Formula, Case, Functional, Remark, Initial-state contribution to the O 1s binding energy shift from the average over O atoms in the defect-free film [eV], Initial-state O 1s core-level binding energy shift relative to the same atom in the defect-free structure [eV]
amorphous In-Ga-Zn-O (In:Ga:Zn = 3:1:1), "O atom (bonded to 3 In and 1 Zn; 2.63 Å from the defect) at an O vacancy holding two H (charge +2; as one H on metal and a hydroxyl; the missing O was bonded to 3 In and 1 Zn; nearest metals In at 2.1 Å, In at 2.2 Å, Zn at 2.7 Å, In at 2.7 Å and Zn at 2.9 Å)", r2SCAN, "not checked against measurements; a learned potential made the glass; without the cell's charged background, about 0.2 eV higher per unit of positive charge; with the core hole its sign may differ", 0.40, -0.13
amorphous In-Ga-Zn-O (In:Ga:Zn = 1:3:6), "O atom (bonded to 2 Ga and 1 Zn; 3.33 Å from the defect) at interstitial H (charge +1; as a hydroxyl; nearest metals Zn at 2.5 Å, Ga at 2.7 Å, In at 2.8 Å, Zn at 3.0 Å and Zn at 3.1 Å)", r2SCAN, "not checked against measurements; a learned potential made the glass; without the cell's charged background, about 0.2 eV higher per unit of positive charge; with the core hole its sign may differ", -0.17, 0.01
amorphous In-Ga-Zn oxide (In:Ga:Zn = 1:4:1), "O atom (bonded to 2 In and 1 Ga; 2.52 Å from the defect) at an O vacancy (charge +2; the missing O was bonded to 1 In and 2 Ga; nearest metals In at 1.8 Å, Ga at 2.2 Å, Ga at 2.5 Å, In at 3.2 Å and Ga at 3.5 Å)", r2SCAN, "not checked against measurements; a learned potential made the glass; includes a lasting rearrangement of the glass; without the cell's charged background, about 0.2 eV higher per unit of positive charge; with the core hole its sign may differ", -0.07, 0.23
amorphous In-Ga-Zn oxide (In:Ga:Zn = 2:3:1), "O atom (bonded to 2 In and 1 Ga; to 3 In without the defect; 2.18 Å from the defect) at an O vacancy (charge +2; the missing O was bonded to 1 In, 1 Ga and 1 Zn; nearest metals Zn at 1.7 Å, Ga at 1.9 Å, In at 2.3 Å, Ga at 3.5 Å and Ga at 3.8 Å)", r2SCAN, "not checked against measurements; a learned potential made the glass; without the cell's charged background, about 0.2 eV higher per unit of positive charge; with the core hole its sign may differ", -0.07, 0.65
amorphous Ga-Zn oxide (Ga:Zn = 1:5), "O atom (bonded to 4 Zn; 3.84 Å from the defect) at interstitial H (charge +1; as a hydroxyl; nearest metals Zn at 2.4 Å, Zn at 2.4 Å, Zn at 2.5 Å, Zn at 2.5 Å and Zn at 2.7 Å)", r2SCAN, "not checked against measurements; a learned potential made the glass; without the cell's charged background, about 0.2 eV higher per unit of positive charge; with the core hole its sign may differ", -0.13, 0.03
a-In-Zn-O (cation ratio In:Zn = 1:5), "O atom (neighbours Zn at 1.94 Å (which has 4 O), Zn at 1.98 Å (4 O), Zn at 2.02 Å (3 O), Zn at 2.07 Å (4 O); 2.95 Å from the defect) at an O vacancy holding one H (charge +1; as H on metal; the missing O was bonded to 1 In and 3 Zn; nearest metals Zn at 2.0 Å, Zn at 2.2 Å, In at 2.6 Å, Zn at 2.7 Å and Zn at 3.2 Å)", r2SCAN, "not checked against measurements; a learned potential made the glass; without the cell's charged background, about 0.2 eV higher per unit of positive charge; with the core hole its sign may differ", 0.00, 0.30
amorphous In-Ga-Zn-O (In:Ga:Zn = 3:2:1), "O atom (bonded to 2 In and 2 Ga; 3.88 Å from the defect) at interstitial H (charge +1; as a hydroxyl; nearest metals Ga at 2.4 Å, In at 2.5 Å, In at 2.8 Å, In at 2.9 Å and In at 3.0 Å)", r2SCAN, "not checked against measurements; a learned potential made the glass; without the cell's charged background, about 0.2 eV higher per unit of positive charge; with the core hole its sign may differ", 0.15, 0.03
amorphous In-Ga-Zn oxide (In:Ga:Zn = 10:1:1), "O atom (bonded to 3 In and 1 Zn; 2.75 Å from the defect) at an O vacancy holding one H (charge +1; as H on metal; the missing O was bonded to 1 In, 1 Ga and 1 Zn; nearest metals Ga at 1.8 Å, Zn at 2.0 Å, In at 2.2 Å, In at 3.3 Å and In at 3.7 Å)", r2SCAN, "not checked against measurements; a learned potential made the glass; the structure isn't a minimum in HSE06; without the cell's charged background, about 0.2 eV higher per unit of positive charge; with the core hole its sign may differ", -0.14, 0.29
amorphous In-Ga-Zn oxide (In:Ga:Zn = 5:1:6), "O atom (bonded to 3 In; 2.80 Å from the defect) at an O vacancy with one H 3.7 Å away (charge -1; as H on metal; the missing O was bonded to 2 In and 2 Zn; the metals nearest to the vacant site are Zn at 1.8 Å, In at 2.0 Å, Zn at 2.3 Å, In at 2.7 Å and In at 3.4 Å)", r2SCAN, "not checked against measurements; a learned potential made the glass; it may ionize in a larger cell; metals trap two of the electrons, and in HSE06 such forms are almost never as stable as charge +1; without the cell's charged background, about 0.2 eV higher per unit of positive charge; with the core hole its sign may differ", -0.33, -0.31
a-Ga-Zn-O (cation ratio Ga:Zn = 1:1), "O atom (bonded to 1 Ga and 3 Zn; 3.03 Å from the defect) at an O vacancy (charge 0; the missing O was bonded to 2 Ga and 2 Zn; nearest metals Ga at 1.2 Å, Ga at 1.6 Å, Zn at 2.4 Å, Zn at 2.4 Å and Zn at 3.4 Å)", r2SCAN, not checked against measurements; a learned potential made the glass; with the core hole its sign may differ, 0.19, -0.19
glassy In2O3, "O atom (bonded to 4 In; 1.82 Å from the defect) at an O vacancy holding two H (charge +2; as one H on metal and a hydroxyl; the missing O was bonded to 3 In; nearest metals In at 2.2 Å, In at 2.3 Å, In at 2.4 Å, In at 3.2 Å and In at 3.2 Å)", r2SCAN, "not checked against measurements; a learned potential made the glass; without the cell's charged background, about 0.2 eV higher per unit of positive charge; with the core hole its sign may differ", 0.46, 0.29
a-In-Zn-O (cation ratio In:Zn = 5:1), "O atom (bonded to 3 In; 3.01 Å from the defect) at interstitial H (charge +1; as a hydroxyl; nearest metals In at 2.6 Å, In at 2.8 Å, In at 2.9 Å, In at 2.9 Å and In at 3.1 Å)", r2SCAN, "not checked against measurements; a learned potential made the glass; without the cell's charged background, about 0.2 eV higher per unit of positive charge; with the core hole its sign may differ", -0.11, 0.07
amorphous In-Zn oxide (In:Zn = 1:2), "O atom (bonded to 5 Zn; 2.77 Å from the defect) at an O vacancy holding one H (charge +1; as H on metal; the missing O was bonded to 4 Zn; nearest metals Zn at 1.8 Å, Zn at 1.8 Å, Zn at 2.0 Å, Zn at 2.4 Å and Zn at 3.1 Å)", r2SCAN, "not checked against measurements; a learned potential made the glass; without the cell's charged background, about 0.2 eV higher per unit of positive charge; with the core hole its sign may differ", 0.07, 0.14
amorphous In-Ga-Zn-O (In:Ga:Zn = 1:2:1), "O atom (bonded to 2 In, 1 Ga and 1 Zn; to 1 In, 1 Ga and 1 Zn without the defect; 3.05 Å from the defect) at an O vacancy holding one H (charge -1; as H on metal; the missing O was bonded to 2 In and 1 Ga; nearest metals Zn at 1.6 Å, Ga at 1.7 Å, In at 2.3 Å, In at 2.5 Å and In at 3.7 Å)", r2SCAN, "not checked against measurements; a learned potential made the glass; metals trap two of the electrons, and in HSE06 such forms are almost never as stable as charge +1; without the cell's charged background, about 0.2 eV higher per unit of positive charge; with the core hole its sign may differ", 0.28, 0.43
a-In-Ga-O (cation ratio In:Ga = 1:5), "O atom (bonded to 3 Ga; 2.98 Å from the defect) at an O vacancy holding one H (charge +1; as H on metal; the missing O was bonded to 3 Ga; nearest metals Ga at 1.8 Å, Ga at 2.0 Å, Ga at 2.1 Å, Ga at 3.1 Å and Ga at 3.6 Å)", r2SCAN, "not checked against measurements; a learned potential made the glass; without the cell's charged background, about 0.2 eV higher per unit of positive charge; with the core hole its sign may differ", -0.08, -0.22
amorphous InGaZnO4 of low density (4.75 g/cm³), "O atom (bonded to 1 In, 1 Ga and 1 Zn; 3.92 Å from the defect) at interstitial H (charge +1; as a hydroxyl; nearest metals Ga at 2.4 Å, Zn at 2.6 Å, In at 2.7 Å, Ga at 3.2 Å and Zn at 3.3 Å)", r2SCAN, "not checked against measurements; a learned potential made the glass; includes a lasting rearrangement of the glass; without the cell's charged background, about 0.2 eV higher per unit of positive charge; with the core hole its sign may differ", -0.22, 0.01
a-In-Ga-O (cation ratio In:Ga = 2:1), "O atom (bonded to 3 In; 3.47 Å from the defect) at an O vacancy (charge 0; the missing O was bonded to 2 In and 1 Ga; nearest metals In at 1.9 Å, In at 2.1 Å, Ga at 2.2 Å, In at 3.6 Å and In at 3.6 Å)", r2SCAN, not checked against measurements; a learned potential made the glass; it may ionize in a larger cell; with the core hole its sign may differ, -0.24, 0.10
a-In-Zn-O (cation ratio In:Zn = 1:3), "O atom (bonded to 1 In and 3 Zn; 3.09 Å from the defect) at an O vacancy (charge +2; the missing O was bonded to 1 In and 3 Zn; nearest metals Zn at 2.3 Å, In at 2.3 Å, Zn at 2.6 Å, Zn at 2.7 Å and Zn at 2.7 Å)", r2SCAN, "not checked against measurements; a learned potential made the glass; without the cell's charged background, about 0.2 eV higher per unit of positive charge; with the core hole its sign may differ", 0.39, 0.35
a-In-Ga-O (cation ratio In:Ga = 1:1), "O atom (bonded to 3 Ga; 3.26 Å from the defect) at an O vacancy (charge 0; the missing O was bonded to 3 Ga; nearest metals Ga at 1.4 Å, Ga at 1.9 Å, Ga at 2.3 Å, In at 3.4 Å and Ga at 3.7 Å)", r2SCAN, not checked against measurements; a learned potential made the glass; with the core hole its sign may differ, 0.22, -0.22
amorphous In-Ga-Zn oxide (In:Ga:Zn = 2:1:3), "O atom (bonded to 1 In, 1 Ga and 2 Zn; 2.65 Å from the defect) at an O vacancy with one H 3.6 Å away (charge -1; as H on metal; the missing O was bonded to 1 In, 2 Ga and 1 Zn; the metals nearest to the vacant site are Ga at 1.3 Å, In at 1.7 Å, Zn at 2.7 Å, Ga at 3.1 Å and Zn at 3.3 Å)", r2SCAN, "not checked against measurements; a learned potential made the glass; metals trap two of the electrons, and in HSE06 such forms are almost never as stable as charge +1; without the cell's charged background, about 0.2 eV higher per unit of positive charge; with the core hole its sign may differ", 0.06, -0.24
amorphous In-Ga-Zn-O (In:Ga:Zn = 1:3:2), "O atom (neighbours Ga at 1.82 Å (which has 4 O), Zn at 2.07 Å (4 O), Zn at 2.15 Å (5 O), In at 2.22 Å (5 O); 3.13 Å from the defect) at an O vacancy holding one H (charge -1; as H on metal; the missing O was bonded to 2 Ga and 2 Zn; nearest metals Ga at 1.8 Å, Zn at 2.2 Å, Ga at 2.4 Å, Zn at 3.3 Å and Ga at 3.6 Å)", r2SCAN, "not checked against measurements; a learned potential made the glass; metals trap two of the electrons, and in HSE06 such forms are almost never as stable as charge +1; without the cell's charged background, about 0.2 eV higher per unit of positive charge; with the core hole its sign may differ", -0.65, -1.22
amorphous In-Ga-Zn-O (In:Ga:Zn = 1:1:4), "O atom (bonded to 2 Ga and 1 Zn; 3.04 Å from the defect) at an O vacancy with one H 3.4 Å away (charge -1; as H on metal; the missing O was bonded to 1 Ga and 2 Zn; the metals nearest to the vacant site are Zn at 1.6 Å, Zn at 1.7 Å, Zn at 2.1 Å, Zn at 2.2 Å and Zn at 3.3 Å)", r2SCAN, "not checked against measurements; a learned potential made the glass; it may ionize in a larger cell; metals trap two of the electrons, and in HSE06 such forms are almost never as stable as charge +1; includes a lasting rearrangement of the glass; without the cell's charged background, about 0.2 eV higher per unit of positive charge; with the core hole its sign may differ", 0.13, -0.01
glassy Ga2O3, "O atom (bonded to 3 Ga; 2.69 Å from the defect) at an O vacancy holding one H (charge +1; as H on metal; the missing O was bonded to 3 Ga; nearest metals Ga at 1.6 Å, Ga at 2.8 Å, Ga at 3.0 Å, Ga at 3.1 Å and Ga at 3.3 Å)", r2SCAN, "not checked against measurements; a learned potential made the glass; without the cell's charged background, about 0.2 eV higher per unit of positive charge; with the core hole its sign may differ", -0.23, -0.03
amorphous In-Zn oxide (In:Zn = 2:1), "O atom (bonded to 3 In and 1 Zn; 2.72 Å from the defect) at interstitial H (charge -1; as H on metal; nearest metals In at 1.8 Å, In at 1.9 Å, Zn at 2.6 Å, In at 3.2 Å and Zn at 3.5 Å)", r2SCAN, "not checked against measurements; a learned potential made the glass; usually not the lowest form at this charge; without the cell's charged background, about 0.2 eV higher per unit of positive charge; with the core hole its sign may differ", 0.19, 0.05